## W(110) (clean surface), MoOCl4 adsorbed on a full inhibitor layer of trimethoxy(propyl)silane (bound by Si(nPr)(OMe)3 → SiC5H13O2* + CH2O* + ½ H2; 2.0 per nm²), less one molecule per cell,, 1.48 nm² cell
transition-state theory on optB88-vdW//r2SCAN+rVV10 results
remark: not checked against measurements; the reference layer relaxed to a lower form; with estimated vibrations
Arrhenius activation energy for molecular desorption (400 °C): 5.75 eV
log10 of the rate coefficient for molecular desorption in s⁻¹ at 250 °C: -37.5
log10 of the rate coefficient for molecular desorption in s⁻¹ at 400 °C: -25.1
log10 of the rate coefficient for molecular desorption in s⁻¹ at 550 °C: -17.3

## amorphous In-Ga-Zn oxide (In:Ga:Zn = 1:1:2), In atom (bonded to 5 O; 3.80 Å from the defect) at interstitial H (charge -1; as H on metal; nearest metals Zn at 1.7 Å, In at 2.0 Å, Zn at 2.5 Å, Ga at 3.1 Å and Zn at 3.1 Å)
HSE06 on r2SCAN geometries results
remark: such values missed their lab check, which had only other elements; a learned potential made the glass; usually not the lowest form at this charge; the sign means little, as η is near 1
C_Q (e²qQ/h) of ¹¹⁵In: 194 MHz

## layered hexagonal (held flat) Al0.67Sc0.33N with Ga on 8.33% of the cation sites, clamped to the wurtzite phase's (0001) plane at +1% biaxial strain, one quasi-random Al28Sc16Ga4N48 cell
PBEsol results
remark: not checked against measurements
unit-cell edge length a: 3.304 Å
lattice parameter c: 4.457 Å

## gas-phase reaction B(NEtMe)3 + HF → BF(NEtMe)2 + HNEtMe
PBE0-D3(BJ) results
size of the imaginary frequency along the reaction coordinate at the transition state: 391 cm⁻¹
r‡(F···H), breaking: 1.427 Å
r‡(B···N), breaking: 1.582 Å
d_TS(N-H), forming bond: 1.095 Å
d_TS(B-F), forming bond: 2.101 Å

## the gas-phase dissociation CHCl2I⁺ → CCl2I⁺ + H
ωB97M-V//ωB97X-D3(BJ) results
remark: not checked against measurements
0 K dissociation energy: 1.96 eV

## Ru(0001) (clean surface), reaction Ru(tmm)(CO)3 → Ru(tmm)(CO)2* + CO* (Ru(tmm)(CO)3 = tricarbonyl(trimethylenemethane)ruthenium) at a full inhibitor layer of 1,2,4-triazole (bound by triazole → C2H3N3*; 3.8 per nm²), 1.57 nm² cell, gas at 10 Pa
transition-state theory on rev-vdW-DF2//r2SCAN+rVV10 results
remark: not checked against measurements; an unconfirmed saddle; the inhibitors move aside, over an unknown barrier; with estimated vibrations
Arrhenius activation energy for reaction from the adsorbed state (250 °C): 0.94 eV
base-10 logarithm of the unimolecular rate constant from the adsorbed state in s⁻¹ at 250 °C: 3.4
log10(k_−1/s⁻¹) for the reverse step at 250 °C: -0.2
log10(forward TOF / s⁻¹) at 250 °C, without the back reaction: -5.6

## low-density amorphous structure of InGaZnO4 at 4.75 grams per cubic centimetre, O atom (bonded to 1 In and 2 Ga; 2.67 Å from the defect) at an O vacancy holding one H (charge +1; as H on metal; the missing O was bonded to 2 In and 1 Ga; nearest metals Ga at 1.9 Å, In at 2.1 Å, In at 2.5 Å, Ga at 3.3 Å and In at 3.7 Å)
HSE06 on r2SCAN geometries results
remark: such values missed their lab check; a learned potential made the glass
¹⁷O quadrupole coupling C_Q (eQV_zz/h): 5.57 MHz

## a-GaZnO (Ga:Zn = 2:1), O atom (neighbours Ga at 1.89 Å (which has 4 O), Ga at 1.91 Å (4 O), Ga at 1.96 Å (5 O); 2.47 Å from the defect) at an O vacancy (charge +2; the missing O was bonded to 3 Ga; nearest metals Ga at 2.2 Å, Ga at 2.2 Å, Ga at 2.8 Å, Ga at 3.3 Å and Zn at 3.4 Å)
LAK ΔSCF on r2SCAN geometries results
remark: not checked against measurements; a learned potential made the glass; includes a lasting rearrangement of the glass; without the cell's charged background, about 0.2 eV higher per unit of positive charge
ΔBE(O 1s) relative to the O mean in the defect-free film: 0.19 eV

## reaction 2/3 Ru3(CO)12(g) + 6 SiH2I2(g) → Ru2Si3(s) + 3 SiI4(g) + 8 CO(g) + 6 H2(g)
RPBE//rev-vdW-DF2 results
remark: this method missed its lab check, putting depositions too far uphill
ΔE_el for the reaction: 2.90 eV
free energy change of the reaction at 200 °C, 1 bar of each gas: -3.73 eV
free energy change of the reaction at 300 °C, 1 bar of each gas: -4.98 eV
free energy change of the reaction at 400 °C, 1 bar of each gas: -6.22 eV

## the gas-phase reaction SiH2F2 → SiHF2 + H
a collision-limit estimate on r2SCAN-D4//PBE0-D3(BJ) results
remark: not checked against measurements
upper-bound log10 k(p→∞) at 200 °C, with k in s⁻¹: -25.0
upper-bound log10 k(p→∞) at 300 °C, with k in s⁻¹: -17.7
upper-bound log10 k(p→∞) at 400 °C, with k in s⁻¹: -12.5

## a-InZnO (In:Zn = 1:5), O atom (bonded to 2 In and 2 Zn; 3.95 Å from the defect) at interstitial H (charge -1; as a hydroxyl; nearest metals In at 2.3 Å, Zn at 2.4 Å, Zn at 2.5 Å, Zn at 2.5 Å and Zn at 2.6 Å)
r²SCAN results
remark: not checked against measurements; a learned potential made the glass; metals trap two of the electrons, and in HSE06 such forms are almost never as stable as charge +1; without the cell's charged background, about 0.2 eV higher per unit of positive charge; with the core hole its sign may differ
O 1s binding energy shift without final-state effects, relative to the O average in the defect-free film: 0.11 eV
O 1s BE shift (initial state only, same atom, defective minus pristine): -0.89 eV

## CaPd5 [P6/mmm, #191]
r2SCAN+SOC + Boltzmann transport results
remark: the same calculation in r2SCAN missed its lab check
a-axis electron mean free path at 295 K, ρλ/ρ_ph: 5.25 nm
electron mean free path in the c direction at 295 K, as the ρλ product over the electron-phonon resistivity: 4.01 nm
current-weighted electron mean free path along the a axis at 295 K: 6.45 nm
current-weighted electron MFP along c at 295 K: 4.68 nm

## Si(111) terminated with one H per outermost Si atom, etch step (*Si)3SiH + HF(g) → (*Si)3SiF + H2(g) (HF replacing H), 1.15 nm² cell
transition-state theory on RPBE//r2SCAN+rVV10 results
remark: r2SCAN+rVV10 missed its lab check on barriers
log10 of the rate per vacant site in s⁻¹ for barrier crossing from the gas phase, 1 Torr and 25 °C: -20.5
log10 of the rate per vacant site in s⁻¹ for barrier crossing from the gas phase, 1 Torr and 250 °C: -10.2
log10 of the rate per vacant site in s⁻¹ for barrier crossing from the gas phase, 1 Torr and 600 °C: -4.7

## freestanding ZrO2 membrane with (-111) faces and 5 cation layers, derived from the monoclinic P21/c polymorph, with 1 HCl taken up on each face per 44 Å² cell
r2SCAN+rVV10 results
remark: not checked against measurements
mean Bader charge of the cations in cation layer 1, counted inward from the surface and averaged over the two faces: 2.66 e
mean Bader charge of the cations in cation layer 2, counted inward from the surface and averaged over the two faces: 2.68 e
mean Bader charge of the cations in cation layer 3, counted inward from the surface and averaged over the two faces: 2.67 e

## amorphous phase of In-Ga-Zn-O with 1:2:1 cation stoichiometry, O atom (bonded to 3 Ga; 3.21 Å from the defect) at an O vacancy (charge 0; the missing O was bonded to 1 In, 2 Ga and 1 Zn; nearest metals In at 1.4 Å, Ga at 1.8 Å, Zn at 2.5 Å, Ga at 2.5 Å and Ga at 3.5 Å)
HSE06 on r2SCAN geometries results
remark: such values missed their lab check; a learned potential made the glass
¹⁷O quadrupole coupling C_Q (eQV_zz/h): 5.41 MHz

## gas-phase reaction MoOCl4 + Si(OCH3)(OSiH3)3 → MoO(OSi(OSiH3)3)Cl3 + CH3Cl, second reactant: a molecular model of a methoxy group; surface modeled: silica
transition-state theory with Eckart tunneling on PBE0-D3(BJ)//ωB97X-D3(BJ) results
remark: not checked against measurements
log10 of the high-pressure-limit rate constant (cm³ molecule⁻¹ s⁻¹) at 100 °C: -43.4
log10 of the high-pressure-limit rate constant (cm³ molecule⁻¹ s⁻¹) at 200 °C: -37.7
log10 of the high-pressure-limit rate constant (cm³ molecule⁻¹ s⁻¹) at 300 °C: -33.9
log10 of the high-pressure-limit rate constant (cm³ molecule⁻¹ s⁻¹) at 400 °C: -31.2

## bare Cu(111) slab, Cl atom (bonded to Mo, and to Cu of the surface) of intact adsorbed MoO2Cl2, coverage 1.14 per nm²
r2SCAN ΔSCF on r2SCAN+rVV10 geometries results
remark: its lab check passed, but had no case like this; partly dissociated, with a bond stretched by over 18%; at best metastable, as a reacted form is lower
Cl 2p3/2 XPS peak position on a Fermi-referenced binding-energy scale calibrated with one measured line: 198.66 eV

## SiO2 on the polar faces of 4H-SiC (model 4), mean line of the regular O atoms inside the amorphous SiO2 in a stack
PBEsol on HSE06 geometries results
remark: one small model of the interface
σ of the initial-state O 1s core-level shifts over atoms: 0.15 eV

## Ge(110) with H termination away from the reaction site, reaction CH3* + H* → CH4(g) (recombinative desorption) at two bonded surface atoms (Ge-CH3 and Sn-H), 1.36 nm² cell
rev-vdW-DF2//r2SCAN+rVV10 results
remark: r2SCAN+rVV10 missed its lab check on barriers; a higher saddle may lie on the way; the surface rearranged as it relaxed
ΔE‡: 1.84 eV
reverse barrier from the adsorbed products: 1.81 eV

## reaction Ir(EtCp)(cod)* → Ir(cyclo[C(CHCH3)CHCHCHCH])(cod)* + H* on Ir(111) precovered with 1.2 (EtCp) per nm², 1.61 nm² cell, cod: 1,5-cyclooctadiene
rev-vdW-DF2 results
remark: this method missed its lab check on clean surfaces' barriers; the barrier may be too high, as the path starts above the reactants' lowest state; any barrier to entering the layer is left out
apparent activation barrier, referenced to the gas-phase reactant: -0.39 eV

## the reaction AlH3(N(CH3)3)* → AlH2(N(CH3)3)* + H* on Al-terminated RuAl(100) precovered with 22.3 Ru per nm², 1.07 nm² cell
harmonic transition-state theory on r2SCAN+rVV10//rev-vdW-DF2 results
remark: the same calculation in rev-vdW-DF2 missed its lab check on clean surfaces' barriers; may include the slab's own magnetism; the layer is metastable; may be too fast, as any rise to the separated fragments isn't counted
reactive sticking coefficient at 300 °C (log10): 0.0

## hydrogenated a-SiC containing 42 atom % H (Si40C44H60 supercell), reaction Si-CH3 + NH3 → Si-NH2 + CH4 of one molecule with one Si-CH3 bond, at one 1.88 Å bond picked as typical, with the attacked Si bonded to 4 C, and the leaving C to 3 H and 1 Si at angles of 106°, 108° and 120° to the bond, in the product
r2SCAN+rVV10 results
remark: the glass is a bond-switching model
internuclear distance r between the attacked silicon and the nitrogen of the attacking molecule: 1.72 Å

## wurtzite AlN [P63mc], interstitial C
DD-RSH-CAM results
remark: a lower state may be missing; this method missed its lab check
(0/−) CTL above the VBM: 4.44 eV
(0/−) CTL below the CBM: 1.95 eV
(−/2−) CTL above the VBM: 4.94 eV
(−/2−) CTL below the CBM: 1.46 eV

## quartz (SiO2) [P3221, #154], missing Si atom, net spin 0 μB at charge 0 and 1 μB at charge -1, in a metastable form at charge 0
DD-r2SCAN results
remark: may be a broken-symmetry spin state; one charge is never the lowest (negative U); one vibration describes it poorly; such values missed their lab check
Huang–Rhys factor S for relaxation in charge state 0 from the geometry of charge state -1: 120
effective phonon energy at charge 0, 0/-1 configuration coordinate: 18 meV
Huang–Rhys factor S for relaxation in charge state -1 from the geometry of charge state 0: 62
effective phonon energy at charge -1, 0/-1 configuration coordinate: 25 meV
PL band width W(0 K) for hole capture by the -1 state: 0.56 eV

## HCOOH* → CHOH* + O* on Mo(321)
harmonic transition-state theory on optB88-vdW//rev-vdW-DF2 results
remark: the same calculation in rev-vdW-DF2 missed its lab check on barriers
decadic logarithm of the forward rate coefficient in s⁻¹ at 200 °C: 8.9
decadic logarithm of the forward rate coefficient in s⁻¹ at 300 °C: 9.6
decadic logarithm of the forward rate coefficient in s⁻¹ at 400 °C: 10.0
lg(k_rev/s⁻¹) at 300 °C, site-normalised, unit coverages: -0.3
reactive sticking coefficient at 300 °C (log10): 0.0

## Ge, interstitial W atom
HSE06 results
remark: a lower state may be missing; a charge may not be stable; a further charge may be stable; this method missed its lab check
q_max (stable charge states): 1 e

## gas-phase reaction MoOCl4 + Si(OOH)(OSiH3)3 → MoO(OOSi(OSiH3)3)Cl3 + HCl, second reactant: a molecular model of a hydroperoxide; surface modeled: silica
transition-state theory with Eckart tunneling on ωB97M-V//ωB97X-D3(BJ) results
remark: not checked against measurements
log10 of the reaction efficiency k/k_coll at 100 °C in the high-pressure limit: -8.7
log10 of the reaction efficiency k/k_coll at 200 °C in the high-pressure limit: -8.4
log10 of the reaction efficiency k/k_coll at 300 °C in the high-pressure limit: -8.2
log10 of the reaction efficiency k/k_coll at 400 °C in the high-pressure limit: -8.1

## a shorted capacitor of polar (Pca21) Hf0.5Zr0.5O2 (001) between C-ended TiC(111) electrodes, 8 cation planes thick, ordered alloy, rock-salt TiC strained to fit the film, single domain, polarization counted from cubic fluorite
LDA on r2SCAN+rVV10 geometries results
remark: the same calculation in HSE06 missed its lab check; an electrode reconstructed; an interface reacted
n-type SBH (polarization away from the interface): 1.70 eV
electron SBH at the interface on the head side of the polarization vector: 1.90 eV
hole injection barrier at the electrode from which the polarization points away: 2.34 eV
hole injection barrier at the electrode to which the polarization points: 2.14 eV

## clean α-Al2O3(0001), surface Al atom (bonded to 3 O, and to C of the adsorbate; 0.6 Å above the adsorbate-free surface's top heavy atom) beside reacted GaEt3 (split into C4H10Ga (on Al and O) and C2H5 (on Al)), coverage 0.73 per nm²
r2SCAN+rVV10 results
remark: other products may be lower
min. Al-O bond distance: 1.73 Å
longest Al–O bond length: 1.87 Å
length of the Al-C bond to the adsorbed species: 1.98 Å

## zinc-blende SiGe [F-43m], interstitial C, an ordered alloy, charge -1, spin 1/2, about Cs symmetry, nucleus: Si with 1 C at 1.78 Å and 3 Ge at 2.37 to 2.51 Å, 2.79 Å from the atom with the most spin
r2SCAN on HSE06 geometries results
remark: the isotropic part lacks core polarization
²⁹Si isotropic hf coupling (A_xx + A_yy + A_zz)/3: -46.1 MHz
²⁹Si anisotropic HFCC A_aniso (A∥ = A_iso + 2A_aniso): -1.15 MHz

## PtTl2 [I4/mcm], r2SCAN structure
PBEsol + Boltzmann transport with a constant mean free path results
remark: not checked against measurements
orbital magnetoresistance with the field perpendicular to the current (three-axis average, field × mean free path = 100 T nm): 2.9 %
orbital magnetoresistance with the field perpendicular to the current (three-axis average, field × mean free path = 1000 T nm): 74 %
longitudinal orbital MR ratio [ρ(B) − ρ(0)]/ρ(0) at Bℓ = 100 T nm, three-axis mean: 1.6 %
longitudinal orbital MR ratio [ρ(B) − ρ(0)]/ρ(0) at Bℓ = 1000 T nm, three-axis mean: 23 %

## SiBr4/NiSi(010), clean surface, Pnma setting (b shortest), coverage 0.89 per nm², reacted: split into SiBr3 (on Ni and Si) and Br (on Si), 1 Br-Si bond opened
vdW-DF2 results
remark: not checked against measurements; the thin slab distorts; the surface is metastable, as it has a lower form; other products may be lower
E_ads for reactive adsorption from the gas phase (negative if exothermic): -1.55 eV